Calculated properties

Crystal & System & Theory & Remark & Result \\
\hline
cubic diamond (C) & O at a substitutional site (OC), charge +1, spin 1/2, about C3v symmetry, nucleus: C with 4 C at 1.54 to 1.55 Å, 2.52 Å from the atom with the most spin, mean of 6 alike & HSE06 & - & A$_{iso}$(¹³C) 10.3 MHz; dipolar part of the ¹³C hyperfine interaction, (A∥ − A$_{iso}$)/2 1.37 MHz; net spin within the atom's Voronoi cell 0.009 electrons; s-orbital spin population in the atom's PAW sphere 0.002 electrons; p-projected spin magnetization within the atom's PAW sphere 0.005 electrons \\
4H-CSi & Si-site Fe (FeSi), 4H polytype, charge +2, spin 1, on the hexagonal site of Si, about C3v symmetry, nucleus: C with 1 Fe at 1.91 Å and 3 Si at 1.92 to 1.93 Å, 1.91 Å from the atom with the most spin & PBEsol on HSE06 geometries & may be spin-contaminated & A$_{iso}$(¹³C) -5.45 MHz; dipolar part of the ¹³C hyperfine interaction, (A∥ − A$_{iso}$)/2 -2.71 MHz; net spin within the atom's Voronoi cell 0.024 electrons \\
2H-AlN & N-site C (CN), charge +1, spin 1, about C1 symmetry, nucleus: C with 4 Al at 1.97 to 2.15 Å, part of the defect and with the most spin & HSE06 & - & A$_{iso}$(¹³C) 15.6 MHz; dipolar part of the ¹³C hyperfine interaction, (A∥ − A$_{iso}$)/2 -29.3 MHz; net spin within the atom's Voronoi cell 1.242 electrons; s-orbital spin population in the atom's PAW sphere 0.027 electrons; p-projected spin magnetization within the atom's PAW sphere 0.644 electrons \\